{"compound": "Mn3O5", "space_group": "C2/c, No. 15", "method": "r2SCAN+U", "magnetization M [μ_B/atom]": 1.38}
{"compound": "Nb4O5I10", "space_group": "C2, No. 5", "method": "HSE06+D3", "calculated smallest direct gap [eV]": 1.48, "calculated fundamental gap including spin–orbit effects [eV]": 1.37, "mass density [g/cm^3]": 5.22, "decomposition energy ΔEd (compound minus competing phases) [meV atom⁻¹]": 31}
{"compound": "VTl2Br5", "space_group": "Cmcm, No. 63", "method": "r2SCAN+U+rVV10", "mass density [g/cm^3]": 5.57, "decomposition energy ΔEd (compound minus competing phases) [meV atom⁻¹]": 27}
{"compound": "HgHf2Se", "space_group": "P6_3/mmc, No. 194", "method": "DFT (r2SCAN)", "rigidity modulus [GPa]": 47, "Young's modulus of elasticity [GPa]": 125}
{"compound": "CrCu3F12", "space_group": "P2_1/m, No. 11", "method": "r2SCAN+U", "mass density [g/cm^3]": 4.15, "decomposition energy ΔEd (compound minus competing phases) [meV atom⁻¹]": 17}
{"compound": "V4Cu3LaO12", "space_group": "Im-3, No. 204", "method": "DFT (r2SCAN)", "ΔEf [eV per atom]": -2.28}
{"compound": "ZnCoMnAs", "space_group": "I4_1/amd, No. 141", "method": "DFT (r2SCAN)", "mass density [g/cm^3]": 7.32, "cohesive energy of the solid [eV per atom]": 3.24, "electronic density of states at the Fermi level N(EF) [per eV per atom]": 0.323}
{"compound": "LiNH3Br", "space_group": "P2_1, No. 4", "method": "optB86b-vdW", "magnetization M [μ_B/atom]": 0.00}
{"compound": "MnCuCs2F6", "space_group": "I4/mmm, No. 139", "method": "r2SCAN+rVV10", "remark": "the magnetic order is undecided", "largest local moment [μ_B]": 3.91, "μ0M [T]": 0.29, "magnetic energy difference ΔE = E_other − EFM (lowest-energy other order) [meV per magnetic atom]": 0.0}
{"compound": "smithsonite (ZnCO3)", "space_group": "R-3c", "system": "start: r²SCAN", "method": "G₀W₀@r2SCAN", "smallest direct quasiparticle gap from G0W0 on top of r2SCAN [eV]": 7.92, "Eg,dir − Eg (G0W0 on r2SCAN) [eV]": 1.01}
{"compound": "CuNiHf4", "space_group": "I422, No. 97", "method": "DFT (PBE)", "K0 [GPa]": 127}
{"compound": "MnCaS2", "space_group": "P4/nmm, No. 129", "method": "DFT (r2SCAN)", "ΔEf [eV per atom]": -1.66}